At the r²SCAN level, the (010) surface of LiSi3P3 (Pbam) shows a surface energy of 0.32 J/m2.

According to r²SCAN+rVV10, Th2Cu2Sn (Cmmm) has a bulk modulus K of 92 GPa.

At the r²SCAN level, a (10-14)-oriented surface of iron silicide (Fe5Si) (No. 164) shows a surface energy of 2.51 J/m2.

At the r²SCAN level, intermetallic Tm5RuIn4 (No. 123) shows a volume of 23.9 Å^3/atom.

At the r²SCAN+rVV10 level, CdAl4Sb4S (No. 160) shows a formation enthalpy of -0.36 eV per atom.

According to r²SCAN, barium palladium sulfide (BaPdS2) (No. 63) has a B of 45 GPa, a shear modulus μ of 19 GPa and a Young modulus of 50.2 GPa.

According to G0W0 with the Bethe-Salpeter equation (from r²SCAN), ordered Ba0.2Sr0.8O (No. 166) has a calculated G0W0+BSE optical gap of 4.32 eV, an energy of the lowest-lying direct excitonic state at the G₀W₀+BSE level of 4.38 eV and a calculated excitonic binding energy entering the optical bandgap of 0.60 eV.

At the r²SCAN level, cadmium beryllium selenide (CdBe2Se3) (No. 9) shows a volume of 20.5 Å^3/atom.

At the HSE level, Ca3MgO4 (R-3m) shows a calculated E_g (direct) of 6.01 eV.

According to r²SCAN, Ni8GeSi2 (No. 71) has a volume of 11.0 Å^3/atom.

According to r²SCAN, calcium lutetium manganese silicide (CaLuMn4Si4) (No. 123) has a highest magnetic moment on any atom of 3.27 Bohr magnetons, a magnetic polarization J of 0.00 T, an absolute spin polarisation at the Fermi level of 0.00 % and an E(lowest non-FM order) − E(FM) of -76 meV per magnetic atom.

At the r²SCAN level, Zn2Ge2AsP3 (No. 5) shows a calculated band gap E_g of 1.34 eV.